DFT results

1. Sr4Ag in I4/m, (001) surface, 8.1 Å film: HSE12s (remark: doubtful) DOS near E$_{F}$ (about ±0.2 eV) 0.873 states/eV per atom
2. Y$_{3}$Fe$_{4}$Ga$_{4}$ in I$\bar{4}$3m: DFT-HSE06 DOS near E$_{F}$ (about ±0.4 eV) 0.516 states/eV per atom, spin polarization ratio near the Fermi energy -19.72 %, largest on-site spin moment 2.818 Bohr magnetons
3. LaZrAs in P4/nmm: PET-MAD-S 1.6 (machine-learned potential) C$_{44}$ 33.81 GPa, ν (Hill average) 0.290, longitudinal wave velocity of the polycrystalline aggregate 3.885 km s⁻¹, S-wave velocity of the polycrystalline material 2.111 km s⁻¹, Θ$_{D}$ (elastic) 240.9 K
4. potassium calcium bromide (KCaBr$_{3}$) in R$\bar{3}$, (10$\bar{1}$1) face, 12.5 Å film: DFT (LDA) ionization potential (IP) 6.34 eV
5. HfTa$_{5}$Mo$_{4}$ in P4/mmm: DFT-r2SCAN lattice parameter a 3.238 Å, lattice constant c 16.52 Å, ρ 14.07 g cm⁻³, average nearest-neighbour interatomic distance 2.788 Å, shortest interatomic distance d$_{min}$ 2.732 Å
6. Zr$_{2}$N$_{2}$O in C2/m, V$_{\mathrm{Zr}}^{0}$ (5-fold site), 30-atom cell: DFT-r2SCAN average outward displacement of the defect's nearest neighbors 0.340 Å, greatest distance moved by any host atom 1.318 Å
7. AgCrP2S6 in P2/c, Cd substituting for Ag, 1 in 4: r²SCAN+rVV10 (remark: not the ground state) total spin magnetic moment of the cell 11 Bohr magnetons, largest on-site spin moment 2.735 Bohr magnetons
8. AgCuZnGeTe$_{4}$ in I$\bar{4}$, Pb$_{\mathrm{Ag}}$, 1 in 4: DFT-r2SCAN DOS near E$_{F}$ (about ±0.4 eV) 0.246 states/eV per atom
9. Pb$_{2}$CdS$_{3}$ in Cmcm, (0 0 1) face, 5.8 Å film: r²SCAN+SOC EA 3.16 eV
10. Sr$_{3}$In$_{4}$Al$_{2}$ in C2/m, (0 1 0) face, 4.9 Å film: r²SCAN+D3(BJ)-ATM DOS near E$_{F}$ (about ±0.2 eV) 0.510 states/eV per atom
11. SrAuAg$_{2}$ in R3m, (11$\bar{2}$0) face, 9.3 Å film: DFT-HSE06 theoretical bandgap energy 0.00 eV
12. ordered GaP$_{0.5}$Sb$_{0.5}$ in P3m1, (11$\bar{2}$0) face, 10.2 Å film: SCAN+rVV10 theoretical E$_{g}$ (direct) 1.026 eV
13. Sb4P2TeS3 in Cm: r²SCAN+D3(BJ) volume per atom 25.1 A^3/atom
14. Pd$_{12}$Sn$_{3}$Bi in P4/mmm, V$_{\mathrm{Pd}}^{0}$ (site 1 of 5), 32-atom cell, from the pure elements: DFT-PBEsol formation enthalpy 1.49 eV
15. RuRhAl$_{12}$ in Amm2, B$_{\mathrm{i}}^{0}$, 28-atom cell, from the pure elements: DFT-HSE06 (remark: doubtful: it includes the strain energy of another functional's geometry) formation enthalpy 1.44 eV
16. NbVMo$_{6}$ in Amm2, Zr$_{\mathrm{Nb}}$, 1 in 4: HSE12s DOS near E$_{F}$ (about ±0.4 eV) 0.430 states/eV per atom
17. Ta$_{2}$WTiC$_{4}$ in Cmmm: DFT-r2SCAN DOS near E$_{F}$ (about ±0.4 eV) 0.318 states/eV per atom
18. cubic Rb$_{3}$Bi, (1 1 0) face, 6.3 Å film: HISS+SOC ionization potential (IP) 2.15 eV
19. Zr$_{3}$Ru$_{2}$Si$_{4}$ in C2/m: PET-MAD-S 1.6 (machine-learned potential) lowest zone-center optical phonon frequency (negative if imaginary) 115.1 cm^-1
20. GdNi$_{3}$PdIn in R3m: DFT-r2SCAN (remark: doubtful: the cell and its end members may not have kept one structure) enthalpy of mixing ΔH$_{mix}$ from the F$\bar{4}$3m end members GdNi$_{4}$In and GdPd$_{4}$In 7.189 meV atom⁻¹
21. ordered Cs$_{0.8}$K$_{0.2}$H, (11$\bar{2}$0)-oriented film, about 9 Å thick (on the ordered crystal's own axes): HSEsol theoretical E$_{g}$ (direct) 2.932 eV
22. monoclinic caustic soda, V$_{\mathrm{H}}^{0}$, 24-atom cell: DFT-r2SCAN average outward displacement of the defect's nearest neighbors -0.118 Å, greatest distance moved by any host atom 0.387 Å
23. TaFePt$_{2}$ in I4/mmm: DFT-r2SCAN volume per atom 14.9 A^3/atom
24. Pd$_{6}$AuSn in P$\bar{6}$m2: DFT (LDA) DOS near E$_{F}$ (about ±0.4 eV) 0.990 states/eV per atom